H-covered Si(001)-2×1, band of the twist of GeH2 bonded to two Si (mixed with the wag of GeH2 bonded to two Si; 2 modes per cell) at the reacting site before the step H* + H* → H2(g) (with one atom from each of two neighbouring top atoms that aren't dimerised (GeH-H and GeH-H); each site atom also has an outer H), 2.4 nm² cell / GGA-PBEsol (remark: not checked against measurements; rough, from few k-points) / infrared intensity (per cell, summed over both in-plane directions) 330 km/mol
isolated Au adatom on Ni(111) / transition-state theory on r2SCAN+rVV10 with RPBE's prefactor (remark: this method missed its lab check on barriers; only a scale, as the barrier is under 3 kT) / rate per path of hopping in the easiest direction (250 °C) 1.1e+11 s⁻¹ / rate per path of hopping in the easiest direction (400 °C) 1.8e+11 s⁻¹